monoclinic Cd1 Cu2 Ge1 S1 Se3 in Cm, no. 8 was studied in AMSET without the carriers' screening of phonons (r2SCAN's bands fitted to HSE06's, with spin-orbit coupling), where its share of polar phonons in the pure crystal's scattering of holes at 600 K equals 95 %, its ratio of the best axis's peak power factor with holes at 600 K by AMSET to the worst axis's at that doping equals 1.2, its peak power factor with holes at 600 K by AMSET along the best axis equals 29.4 μW/(cm K²), its conductivity with 10¹⁹ holes per cm³ at 600 K by AMSET equals 48 S/cm and its mobility with 10¹⁹ holes per cm³ at 600 K by AMSET equals 30 cm²/(V s).
Within AMSET without the carriers' screening of phonons (r2SCAN's bands fitted to HSE06's, with spin-orbit coupling), ScRhTe in F-43m is found to have a share of polar phonons in the pure crystal's scattering of holes at 600 K of 95 %, a ratio of the best axis's peak power factor with holes at 600 K by AMSET to the worst axis's at that doping of 1.0, a peak power factor with holes at 600 K by AMSET along the best axis of 30.9 μW/(cm K²), a conductivity with 10¹⁹ holes per cm³ at 600 K by AMSET of 163 S/cm and a mobility with 10¹⁹ holes per cm³ at 600 K by AMSET of 102 cm²/(V s).
Within AMSET without the carriers' screening of phonons (r2SCAN's bands fitted to HSE06's, with spin-orbit coupling), LiGaSe2 in I-42d is found to have a share of polar phonons in the pure crystal's scattering of holes at 600 K of 96 %, a ratio of the best axis's peak power factor with holes at 600 K by AMSET to the worst axis's at that doping of 1.1, a peak power factor with holes at 600 K by AMSET along the best axis of 8.4 μW/(cm K²), a conductivity with 10¹⁹ holes per cm³ at 600 K by AMSET of 14 S/cm and a mobility with 10¹⁹ holes per cm³ at 600 K by AMSET of 9 cm²/(V s).
triclinic K1 Sb2 Se4 in P-1, no. 2 was studied in AMSET without the carriers' screening of phonons (r2SCAN's bands fitted to HSE06's, with spin-orbit coupling), where its share of polar phonons in the pure crystal's scattering of holes at 600 K equals 95 %, its ratio of the best axis's peak power factor with holes at 600 K by AMSET to the worst axis's at that doping equals 4.4, its peak power factor with holes at 600 K by AMSET along the best axis equals 8.5 μW/(cm K²), its conductivity with 10¹⁹ holes per cm³ at 600 K by AMSET equals 9 S/cm and its mobility with 10¹⁹ holes per cm³ at 600 K by AMSET equals 6 cm²/(V s).
Within AMSET without the carriers' screening of phonons (r2SCAN's bands fitted to HSE06's, with spin-orbit coupling), Cu2GaAlTe4 in I-4 is found to have a share of polar phonons in the pure crystal's scattering of holes at 600 K of 91 %, a ratio of the best axis's peak power factor with holes at 600 K by AMSET to the worst axis's at that doping of 1.0, a peak power factor with holes at 600 K by AMSET along the best axis of 28.0 μW/(cm K²), a conductivity with 10¹⁹ holes per cm³ at 600 K by AMSET of 100 S/cm and a mobility with 10¹⁹ holes per cm³ at 600 K by AMSET of 62 cm²/(V s).
monoclinic Ge2 S6 Si1 in C2/c, no. 15 was studied in AMSET without the carriers' screening of phonons (r2SCAN's bands fitted to HSE06's, with spin-orbit coupling), where its share of polar phonons in the pure crystal's scattering of holes at 600 K equals 96 %, its ratio of the best axis's peak power factor with holes at 600 K by AMSET to the worst axis's at that doping equals 7.8, its peak power factor with holes at 600 K by AMSET along the best axis equals 4.7 μW/(cm K²), its conductivity with 10¹⁹ holes per cm³ at 600 K by AMSET equals 5 S/cm and its mobility with 10¹⁹ holes per cm³ at 600 K by AMSET equals 3 cm²/(V s).
cubic ordered In<sub>0.125</sub>Ga<sub>0.875</sub>As in F-43m, no. 216 (temperature: 600, bands: hse06, carriers: holes, doping: 19) was studied in AMSET without the carriers' screening of phonons (r2SCAN's bands fitted to HSE06's, without spin-orbit coupling), where its share of polar phonons in the pure crystal's scattering of holes at 600 K equals 80 %, its rate at which polar phonons scatter holes in the pure crystal at 600 K equals 34.5 per ps and its Seebeck coefficient with 10¹⁹ holes per cm³ at 600 K by AMSET equals 433 μV/K.
Within AMSET without the carriers' screening of phonons (r2SCAN's bands fitted to HSE06's, with spin-orbit coupling), rhombohedral As1 Cd1 In1 S1 in R3m, no. 160 is found to have a share of polar phonons in the pure crystal's scattering of holes at 600 K of 91 %, a ratio of the best axis's peak power factor with holes at 600 K by AMSET to the worst axis's at that doping of 15.6, a peak power factor with holes at 600 K by AMSET along the best axis of 15.0 μW/(cm K²), a conductivity with 10¹⁹ holes per cm³ at 600 K by AMSET of 54 S/cm and a mobility with 10¹⁹ holes per cm³ at 600 K by AMSET of 34 cm²/(V s).
Within AMSET without the carriers' screening of phonons (r2SCAN's bands fitted to HSE06's, with spin-orbit coupling), chalcopyrite MgSiAs<sub>2</sub> is found to have a share of polar phonons in the pure crystal's scattering of holes at 600 K of 92 %, a ratio of the best axis's peak power factor with holes at 600 K by AMSET to the worst axis's at that doping of 1.2, a peak power factor with holes at 600 K by AMSET along the best axis of 19.8 μW/(cm K²), a conductivity with 10¹⁹ holes per cm³ at 600 K by AMSET of 63 S/cm and a mobility with 10¹⁹ holes per cm³ at 600 K by AMSET of 39 cm²/(V s).
Within AMSET without the carriers' screening of phonons (r2SCAN's bands fitted to HSE06's, with spin-orbit coupling), orthorhombic Al1 H2 K1 in Cmcm, no. 63 is found to have a share of polar phonons in the pure crystal's scattering of holes at 600 K of 78 %, a ratio of the best axis's peak power factor with holes at 600 K by AMSET to the worst axis's at that doping of 1000, a peak power factor with holes at 600 K by AMSET along the best axis of 43.2 μW/(cm K²), a conductivity with 10¹⁹ holes per cm³ at 600 K by AMSET of 14 S/cm and a mobility with 10¹⁹ holes per cm³ at 600 K by AMSET of 9 cm²/(V s).
SiTe2 in C2/c was studied in AMSET without the carriers' screening of phonons (r2SCAN's bands fitted to HSE06's, with spin-orbit coupling), where its share of polar phonons in the pure crystal's scattering of holes at 600 K equals 91 %, its ratio of the best axis's peak power factor with holes at 600 K by AMSET to the worst axis's at that doping equals 1.5, its peak power factor with holes at 600 K by AMSET along the best axis equals 8.3 μW/(cm K²), its conductivity with 10¹⁹ holes per cm³ at 600 K by AMSET equals 56 S/cm and its mobility with 10¹⁹ holes per cm³ at 600 K by AMSET equals 35 cm²/(V s).
CdI2-type MgBr<sub>2</sub> was studied in AMSET without the carriers' screening of phonons (r2SCAN's bands fitted to HSE06's, with spin-orbit coupling), where its share of polar phonons in the pure crystal's scattering of holes at 600 K equals 94 %, its ratio of the best axis's peak power factor with holes at 600 K by AMSET to the worst axis's at that doping equals 1.4, its peak power factor with holes at 600 K by AMSET along the best axis equals 3.1 μW/(cm K²), its conductivity with 10¹⁹ holes per cm³ at 600 K by AMSET equals 3 S/cm and its mobility with 10¹⁹ holes per cm³ at 600 K by AMSET equals 2 cm²/(V s).
tetragonal Cu1 In1 Mg2 S4 in I-42m, no. 121 was studied in AMSET without the carriers' screening of phonons (r2SCAN's bands fitted to HSE06's, with spin-orbit coupling), where its share of polar phonons in the pure crystal's scattering of holes at 600 K equals 88 %, its ratio of the best axis's peak power factor with holes at 600 K by AMSET to the worst axis's at that doping equals 1.9, its peak power factor with holes at 600 K by AMSET along the best axis equals 10.6 μW/(cm K²), its conductivity with 10¹⁹ holes per cm³ at 600 K by AMSET equals 4 S/cm and its mobility with 10¹⁹ holes per cm³ at 600 K by AMSET equals 3 cm²/(V s).
Within AMSET without the carriers' screening of phonons (r2SCAN's bands fitted to HSE06's, with spin-orbit coupling), orthorhombic ordered CdTe<sub>0.25</sub>S<sub>0.75</sub> in Pmn2<sub>1</sub>, no. 31 is found to have a share of polar phonons in the pure crystal's scattering of holes at 600 K of 94 %, a ratio of the best axis's peak power factor with holes at 600 K by AMSET to the worst axis's at that doping of 1.6, a peak power factor with holes at 600 K by AMSET along the best axis of 5.9 μW/(cm K²), a conductivity with 10¹⁹ holes per cm³ at 600 K by AMSET of 8 S/cm and a mobility with 10¹⁹ holes per cm³ at 600 K by AMSET of 5 cm²/(V s).
tetragonal Al2 Ge1 Te1 in I-42d, no. 122 was studied in AMSET without the carriers' screening of phonons (r2SCAN's bands fitted to HSE06's, with spin-orbit coupling), where its share of polar phonons in the pure crystal's scattering of holes at 600 K equals 88 %, its ratio of the best axis's peak power factor with holes at 600 K by AMSET to the worst axis's at that doping equals 1.1, its peak power factor with holes at 600 K by AMSET along the best axis equals 30.9 μW/(cm K²), its conductivity with 10¹⁹ holes per cm³ at 600 K by AMSET equals 76 S/cm and its mobility with 10¹⁹ holes per cm³ at 600 K by AMSET equals 48 cm²/(V s).
Within AMSET without the carriers' screening of phonons (r2SCAN's bands fitted to HSE06's, with spin-orbit coupling), tetragonal In1 Li1 S4 Zn2 in I-42m, no. 121 is found to have a share of polar phonons in the pure crystal's scattering of holes at 600 K of 93 %, a ratio of the best axis's peak power factor with holes at 600 K by AMSET to the worst axis's at that doping of 1.1, a peak power factor with holes at 600 K by AMSET along the best axis of 15.7 μW/(cm K²), a conductivity with 10¹⁹ holes per cm³ at 600 K by AMSET of 10 S/cm and a mobility with 10¹⁹ holes per cm³ at 600 K by AMSET of 6 cm²/(V s).
Within AMSET without the carriers' screening of phonons (r2SCAN's bands fitted to HSE06's, with spin-orbit coupling), Ag2Ga2Se3S in C2 is found to have a share of polar phonons in the pure crystal's scattering of holes at 600 K of 92 %, a ratio of the best axis's peak power factor with holes at 600 K by AMSET to the worst axis's at that doping of 1.4, a peak power factor with holes at 600 K by AMSET along the best axis of 8.2 μW/(cm K²), a conductivity with 10¹⁹ holes per cm³ at 600 K by AMSET of 15 S/cm and a mobility with 10¹⁹ holes per cm³ at 600 K by AMSET of 9 cm²/(V s).
Within AMSET without the carriers' screening of phonons (r2SCAN's bands fitted to HSE06's, with spin-orbit coupling), rhombohedral Bi2 Mg1 Te4 in R-3m, no. 166 is found to have a share of polar phonons in the pure crystal's scattering of holes at 600 K of 92 %, a ratio of the best axis's peak power factor with holes at 600 K by AMSET to the worst axis's at that doping of 3.9, a peak power factor with holes at 600 K by AMSET along the best axis of 14.2 μW/(cm K²), a conductivity with 10¹⁹ holes per cm³ at 600 K by AMSET of 40 S/cm and a mobility with 10¹⁹ holes per cm³ at 600 K by AMSET of 21 cm²/(V s).
rocksalt BaTe was studied in AMSET without the carriers' screening of phonons (r2SCAN's bands fitted to HSE06's, with spin-orbit coupling), where its share of polar phonons in the pure crystal's scattering of holes at 600 K equals 98 %, its ratio of the best axis's peak power factor with holes at 600 K by AMSET to the worst axis's at that doping equals 1.0, its peak power factor with holes at 600 K by AMSET along the best axis equals 5.0 μW/(cm K²), its conductivity with 10¹⁹ holes per cm³ at 600 K by AMSET equals 12 S/cm and its mobility with 10¹⁹ holes per cm³ at 600 K by AMSET equals 7 cm²/(V s).
half-Heusler LiZnAs was studied in AMSET without the carriers' screening of phonons (r2SCAN's bands fitted to HSE06's, with spin-orbit coupling), where its share of polar phonons in the pure crystal's scattering of holes at 600 K equals 93 %, its ratio of the best axis's peak power factor with holes at 600 K by AMSET to the worst axis's at that doping equals 1.0, its peak power factor with holes at 600 K by AMSET along the best axis equals 25.2 μW/(cm K²), its conductivity with 10¹⁹ holes per cm³ at 600 K by AMSET equals 66 S/cm and its mobility with 10¹⁹ holes per cm³ at 600 K by AMSET equals 41 cm²/(V s).
tetragonal ordered BeTe<sub>0.5</sub>Se<sub>0.5</sub> in I-42d, no. 122 was studied in AMSET without the carriers' screening of phonons (r2SCAN's bands fitted to HSE06's, with spin-orbit coupling), where its share of polar phonons in the pure crystal's scattering of holes at 600 K equals 88 %, its ratio of the best axis's peak power factor with holes at 600 K by AMSET to the worst axis's at that doping equals 1.0, its peak power factor with holes at 600 K by AMSET along the best axis equals 17.4 μW/(cm K²), its conductivity with 10¹⁹ holes per cm³ at 600 K by AMSET equals 53 S/cm and its mobility with 10¹⁹ holes per cm³ at 600 K by AMSET equals 33 cm²/(V s).
Ga4GeSb2Se in I-42m was studied in AMSET without the carriers' screening of phonons (r2SCAN's bands fitted to HSE06's, with spin-orbit coupling), where its share of polar phonons in the pure crystal's scattering of holes at 600 K equals 85 %, its ratio of the best axis's peak power factor with holes at 600 K by AMSET to the worst axis's at that doping equals 1.1, its peak power factor with holes at 600 K by AMSET along the best axis equals 35.0 μW/(cm K²), its conductivity with 10¹⁹ holes per cm³ at 600 K by AMSET equals 153 S/cm and its mobility with 10¹⁹ holes per cm³ at 600 K by AMSET equals 96 cm²/(V s).
orthorhombic Cu1 Pd1 S3 Sb1 in P2<sub>1</sub>2<sub>1</sub>2<sub>1</sub>, no. 19 was studied in AMSET without the carriers' screening of phonons (r2SCAN's bands fitted to HSE06's, with spin-orbit coupling), where its share of polar phonons in the pure crystal's scattering of holes at 600 K equals 92 %, its ratio of the best axis's peak power factor with holes at 600 K by AMSET to the worst axis's at that doping equals 1.7, its peak power factor with holes at 600 K by AMSET along the best axis equals 22.9 μW/(cm K²), its conductivity with 10¹⁹ holes per cm³ at 600 K by AMSET equals 23 S/cm and its mobility with 10¹⁹ holes per cm³ at 600 K by AMSET equals 15 cm²/(V s).
Within AMSET without the carriers' screening of phonons (r2SCAN's bands fitted to HSE06's, with spin-orbit coupling), tetragonal In1 Na1 Te4 Zn2 in I-42m, no. 121 is found to have a share of polar phonons in the pure crystal's scattering of holes at 600 K of 94 %, a ratio of the best axis's peak power factor with holes at 600 K by AMSET to the worst axis's at that doping of 1.0, a peak power factor with holes at 600 K by AMSET along the best axis of 10.4 μW/(cm K²), a conductivity with 10¹⁹ holes per cm³ at 600 K by AMSET of 25 S/cm and a mobility with 10¹⁹ holes per cm³ at 600 K by AMSET of 15 cm²/(V s).